Computed values

crystal, space group, method, calculated band gap [eV]
Au4GeSb3, Pm-3m, GAM, 0.00